Compound & System & Theory & Remark & Result \\
\hline
polar orthorhombic (Pca21) ZrO2 with Be on 3.12% of the cation sites and compensating vacancies on 1.56% of the O sites & (111) film at +2% biaxial strain, one quasi-random Zr31BeO63 cell, single domain, axis 1 the long one and 3 along the polarization as counted from fluorite & LDA & not checked against measurements & out-of-plane d33,f of a substrate-clamped film 2.10 pm/V \\
GaN (wurtzite), Ca content 8.33% and Ti content 8.33% of cation sites & (0001) film, equibiaxial strain +2%, one SQS realization (Ga40Ca4Ti4N48), single polarization domain & r2SCAN+rVV10 & this method missed its lab check & out-of-plane d33,f of a substrate-clamped film 5.32 pm/V \\
AlN (wurtzite), Zn content 8.33% and Zr content 8.33% of cation sites & (0001) film, equibiaxial strain -3%, one SQS realization (Al40Zn4Zr4N48), single polarization domain & r2SCAN+rVV10 & this method missed its lab check & out-of-plane d33,f of a substrate-clamped film 3.07 pm/V \\
hexagonal wurtzite Al0.67Sc0.33N with a cation-site Be fraction of 8.33% and an anion-site O fraction of 8.33% & σ = 0, monodomain, single SQS configuration, Al28Sc16Be4N44O4 & LDA & the same calculation in r2SCAN+rVV10 missed its lab check; functionals disagree widely & d33,f of a substrate-clamped film along the c axis 32.48 pm/V \\
wurtzite AlN with In on 33.3% of the cation sites & (0001) film at -1% biaxial strain, one quasi-random Al32In16N48 cell, single domain & LDA & the same calculation in r2SCAN+rVV10 missed its lab check & out-of-plane d33,f of a substrate-clamped film 3.36 pm/V \\
beryllium-doped wurtzite ZnO (25% of cation sites) & (0001) film, equibiaxial strain +2%, one SQS realization (Zn36Be12O48), single polarization domain & PBEsol & the same calculation in r2SCAN+rVV10 missed its lab check & out-of-plane d33,f of a substrate-clamped film 6.76 pm/V \\
polar orthorhombic Hf0.5Zr0.5O2 (space group Pca2₁) & (001) film, -3% biaxial strain, Hf16Zr16O64 SQS cell, single domain, axis 1 = long axis, axis 3 ∥ P (fluorite reference) & PBEsol & not checked against measurements; functionals disagree widely & out-of-plane d33,f of a substrate-clamped film -1.12 pm/V \\
vacancy-compensated Sc-doped Pca2₁ Hf0.5Zr0.5O2, Sc on 6.25% of cation sites and vacancies on 1.56% of O sites & (111) film, 0% biaxial strain, Hf15Zr15Sc2O63 SQS cell, single domain, axis 1 = long axis, axis 3 ∥ P (fluorite reference) & PBEsol & not checked against measurements & out-of-plane d33,f of a substrate-clamped film -1.42 pm/V \\